First-principles data

Cs2PtAs2 [Cmme, orthorhombic] by hybrid DFT (HSE06) => calculated band gap 1.71 eV
CrRhTeO6 [P42nm, tetragonal] by r2SCAN+U => calculated band gap 0.93 eV
Cs4BeP2 [C2/m, monoclinic] by hybrid DFT (HSE06) => calculated band gap 2.23 eV
HgF2 [Pnma] by DFT (r2SCAN) => calculated band gap 1.35 eV
SrPbTi2O6 [P4mm, tetragonal] by r2SCANh => calculated band gap 2.61 eV [measured: Pb0.5Sr0.5TiO3 (alloy): optical gap = 3.55 eV (film)]
KYMgTe3 [Cmcm, orthorhombic] by hybrid DFT (HSE06) => calculated band gap 2.43 eV
MgS2O7 [P-1, triclinic] by DD-r2SCANH => calculated band gap 11.03 eV
Mg5CdS6 [P31m, trigonal] by DD-r2SCANH with spin-orbit coupling => calculated band gap 5.10 eV
SrPdF4 [P42/mmc, tetragonal] by hybrid DFT (HSE06) => calculated band gap 2.53 eV
KSi2O3N [P21, monoclinic] by hybrid DFT (HSE06) => calculated band gap 6.05 eV
BeGa3SbTe4 [P1, triclinic] by hybrid DFT (HSE06) => calculated band gap 1.76 eV
LiAgZn2F6 [Immm, orthorhombic] by hybrid DFT (HSE06) => calculated band gap 3.78 eV
FeF4 [I41md, tetragonal] by hybrid DFT (HSE06) => calculated band gap 3.70 eV
TmCoNi3B4 [P21/m], no spin by DFT (PBE) (remark: 4f levels left out) => calculated band gap 0.00 eV
RbTlBr3 [C2/m] by DFT (r2SCAN) => calculated band gap 2.12 eV
CaAl2Se4 [I-4, tetragonal] by hybrid DFT (HSE06) => calculated band gap 4.04 eV
Cs13Fe2O5 [P321, trigonal] by DFT (r2SCAN) => calculated band gap 0.00 eV
GeSiH2Cl6 [Pmc21, orthorhombic] by GW (G₀W₀@r2SCAN) => calculated band gap 8.38 eV
BaAl4S7 [Pmn21, orthorhombic] by r2SCANh => calculated band gap 4.21 eV
ThIBr [R3m, rhombohedral] by hybrid DFT (HSE06) => calculated band gap 0.49 eV
spinel MgV2O4 [Fd-3m] by r2SCAN+rVV10 => calculated band gap 0.35 eV
Ca2IrH5 [I4mm, tetragonal] by hybrid DFT (HSE06) => calculated band gap 1.59 eV
LiAuI4 [P21/c, monoclinic] by optB86b-vdW => calculated band gap 0.67 eV
RuPdSb6 [C2/m, monoclinic] by hybrid DFT (HSE06) => calculated band gap 0.00 eV